Computed values

PBEsol ΔSCF on r2SCAN geometries gives interstitial F next to interstitial O in diamond-cubic Ge in Fd-3m (at the measured lattice, charge -1, atom: Ge with 1 O at 1.79 Å, 1 F at 2.13 Å and 3 Ge at 2.42 to 2.48 Å, 1.8 Å from the defect) (remark: such values missed their lab check; one k-point can split like atoms by about 0.3 eV; it made Ge-O's shifts about four times too small) a core-level Ge 2p binding-energy shift (relative to the perfect crystal) of -0.08 eV.
HSE06 ΔSCF gives a Ge atom (bonded to 1 H at 1.52 Å and 3 Ge at 2.43 to 2.48 Å; 0.6 Å into the Ge from the interface) in a stack of Ge(001)–HfO2 interface (remark: atoms' shifts narrowly missed their lab check; one small model of the interface) a core-level Ge 2p binding-energy shift (relative to the mean line inside the Ge) of -0.34 eV.
r2SCAN ΔSCF predicts that an interstitial germanium atom in Si-I (charge +2, atom: Ge with 10 Si at 2.50 to 2.79 Å, part of the defect) (remark: such values missed their lab check; one k-point can split like atoms by about 0.3 eV) has a core-level Ge 2p binding-energy shift (relative to Ge on Si's site at charge 0) of 1.71 eV, an initial-state part of the Ge 2p shift (relative to Ge on Si's site at charge 0) of 1.72 eV and a final-state (screening) part of the Ge 2p shift (relative to Ge on Si's site at charge 0) of -0.01 eV.
PBEsol ΔSCF on r2SCAN geometries gives a zirconium-for-silicon substitution in zincblende SiGe (an ordered alloy, charge 0, atom: Ge with 4 Si at 2.40 to 2.42 Å, 3.8 Å from the defect) (remark: such values missed their lab check; one k-point can split like atoms by about 0.3 eV) a core-level Ge 2p binding-energy shift (relative to the perfect crystal) of 0.08 eV.
r2SCAN ΔSCF predicts that the oxygen–germanium complex (O_N–Ge_Si) in beta-Si3N4 (charge -1, on the N site with 3 Si at 1.73 Å, atom: Ge with 3 N at 1.95 to 2.01 Å, part of the defect) (remark: such values missed their lab check) has a core-level Ge 2p binding-energy shift (relative to Ge on Si's site at charge 0) of -2.29 eV, an initial-state part of the Ge 2p shift (relative to Ge on Si's site at charge 0) of -2.20 eV and a final-state (screening) part of the Ge 2p shift (relative to Ge on Si's site at charge 0) of -0.09 eV.
HSE06 ΔSCF gives a Ge atom (bonded to 3 O at 1.75 to 1.78 Å and 1 Ge at 2.44 Å; 0.9 Å into the amorphous GeO2 from the interface) in a stack of Ge(110)–GeO2 interface (remark: atoms' shifts narrowly missed their lab check; one small model of the interface; includes this model's interface dipole) a core-level Ge 2p binding-energy shift (relative to the mean line inside the Ge) of 1.28 eV.
r2SCAN ΔSCF gives the vacancy–nitrogen complex (V_O–N_O) in rutile GeO2 (charge -1, atom: Ge with 1 N at 1.80 Å and 4 O at 1.82 to 1.90 Å, 1.8 Å from the defect) (remark: such values missed their lab check) a core-level Ge 2p binding-energy shift (relative to the perfect crystal) of -0.76 eV, an initial-state part of the Ge 2p shift (relative to the perfect crystal) of -0.50 eV and a final-state (screening) part of the Ge 2p shift (relative to the perfect crystal) of -0.26 eV.
PBEsol ΔSCF on HSE06 geometries gives a Ge atom (bonded to 3 Si at 2.43 to 2.65 Å and 1 Ge at 2.46 Å; 2.0 Å from the defect's centre; 5.8 Å into the Si0.75Ge0.25 from the interface) at a Si vacancy (charge -1; spin moment 1 μB; 4.8 Å into the Si0.75Ge0.25 from the interface) in a stack of SiO2/strained-Si0.75Ge0.25(001) (in-plane lattice constant of Si) (remark: atoms' shifts narrowly missed their lab check; one small model of the interface; the alloy is an ordered stand-in; the mean of any spin-split line; not converged with the cell's size) a core-level Ge 2p binding-energy shift (relative to the mean line inside the Si0.75Ge0.25 without the defect) of -0.39 eV.